Computed values

Within r²SCAN+rVV10, GaSnNO4 [Pmn21, #31] is found to have a density of 5.10 g/cc and an energy relative to the most stable decomposition products of 47 meV/atom.